DFT results

HgGa₂Se₂, (010) thin film, ~9 Å slab cut parallel to {11-20} of the hexagonal parent structure, with S occupying the outermost Se sites
functional: r²SCAN
valence band maximum below the vacuum level: 5.22 eV

LiTlZnSe₂ [C2/m, no. 12], (010)-oriented surface, 8.3 Å thin film
functional: r²SCAN
valence band maximum below the vacuum level: 5.20 eV

CaS2C2O6F6 [R-3], sheet, 1 layer
functional: rVV10
valence band maximum below the vacuum level: 8.02 eV

K₂PbSSe [P2₁/m, no. 11], (010)-oriented surface, 8.6 Å thin film
functional: HSE
valence band maximum below the vacuum level: 4.00 eV

RbBeF₃ [P2₁2₁2₁, no. 19], (001)-oriented surface, 18.8 Å thin film
functional: r2SCAN+D3(BJ)
valence band maximum below the vacuum level: 7.83 eV

Al₂Se₃ [Imm2, no. 44], (110)-oriented surface, 18.1 Å thin film
functional: GGA-PBEsol
valence band maximum below the vacuum level: 6.26 eV

La₂OS₂ [Cmc2₁, no. 36], (010)-oriented surface, 15.3 Å thin film
functional: r²SCAN
valence band maximum below the vacuum level: 4.88 eV

InAl₂N₃ [Cc, no. 9], (010)-oriented surface, 4.9 Å thin film
functional: DFT-LDA
valence band maximum below the vacuum level: 5.01 eV

Pb₄CdTe₅ [C2/m, no. 12], (100)-oriented surface, 11.6 Å thin film
functional: r²SCAN
valence band maximum below the vacuum level: 4.62 eV

LaScO₃ [P2₁/m, no. 11], (001)-oriented surface, 19.2 Å thin film
functional: TASK
valence band maximum below the vacuum level: 5.18 eV

BaZrO₃ [R3̄c, no. 167], (112̄0)-oriented surface, 11.8 Å thin film
functional: r²SCAN
valence band maximum below the vacuum level: 6.16 eV

GaTeSiAs [P3m1], sheet, 4 layers
functional: optB86b-vdW
remark: doubtful
valence band maximum below the vacuum level: 5.37 eV

GaAl₂PAs₂ [Immm, no. 71], (100)-oriented surface, 3.6 Å thin film
functional: r²SCAN
valence band maximum below the vacuum level: 5.07 eV

InGaAl₂P₂Sb₂ [Cm, no. 8], (010)-oriented surface, 10.4 Å thin film
functional: GGA-PBEsol
valence band maximum below the vacuum level: 4.66 eV

LiBa₂AgP₂ [P6̄m2, no. 187], (112̄0)-oriented surface, 8.9 Å thin film
functional: rev-vdW-DF2
valence band maximum below the vacuum level: 3.33 eV

Mo₂RuTe₄ [P1̄, no. 2], (001)-oriented surface, 14.1 Å thin film
functional: HSE
valence band maximum below the vacuum level: 5.09 eV

HfZr₂S₆ [R3̄, no. 148], freestanding sheet, 1L
functional: optB88-vdW
valence band maximum below the vacuum level: 6.72 eV

IrPTe [P2₁/c, no. 14], (001)-oriented surface, 9.1 Å thin film
functional: N12-SX
valence band maximum below the vacuum level: 4.71 eV

RhTaO₄ [P2/c, no. 13], (001)-oriented surface, 10.2 Å thin film
functional: BEEF-vdW
valence band maximum below the vacuum level: 6.05 eV

CaO₂ [Immm, no. 71], (001)-oriented surface, 6.8 Å thin film
functional: HSEsol
valence band maximum below the vacuum level: 4.66 eV

NaAsS₂ [C2/c, no. 15], (001)-oriented surface, 8.2 Å thin film
functional: GGA-PBEsol
valence band maximum below the vacuum level: 4.89 eV

Ba₂Se₃ [I4₁md, no. 109], (110)-oriented surface, 12.8 Å thin film
functional: mBEEF
valence band maximum below the vacuum level: 5.06 eV

In₃Ga₃STe₅ [Cm, no. 8], freestanding sheet, 1L
functional: r2SCAN+D3(BJ)
remark: doubtful
valence band maximum below the vacuum level: 5.39 eV

Mg₂SnSiAs₄ [I4̄, no. 82], (100)-oriented surface, 6.0 Å thin film
functional: GGA-PBEsol
valence band maximum below the vacuum level: 5.08 eV

MgZnTe₂ [Pna2₁, no. 33], (010)-oriented surface, 13.3 Å thin film
functional: OFR2
valence band maximum below the vacuum level: 5.60 eV

Sr₅N₂S₂ [C2/m, no. 12], (100)-oriented surface, 11.3 Å thin film
functional: HSE
valence band maximum below the vacuum level: 3.59 eV

In₂Si₂Te₅S, freestanding sheet
functional: PBEsol+D3(BJ)
remark: doubtful
valence band maximum below the vacuum level: 5.36 eV

LaOBr, (101) film, about 14 Å thick, with Bi for the outermost La
functional: r²SCAN
valence band maximum below the vacuum level: 5.71 eV

MgCuAs [P3m1, no. 156], (112̄0)-oriented surface, 8.2 Å thin film
functional: GGA-PBEsol
valence band maximum below the vacuum level: 4.06 eV

CsAc₂F₇ [Cmmm, no. 65], (100)-oriented surface, 7.8 Å thin film
functional: HISS+SOC
valence band maximum below the vacuum level: 9.26 eV

ScOI, freestanding sheet
functional: r²SCAN
valence band maximum below the vacuum level: 6.05 eV

MgCdO₂ [Pmmn, no. 59], (010)-oriented surface, 9.0 Å thin film
functional: HSEsol
valence band maximum below the vacuum level: 5.82 eV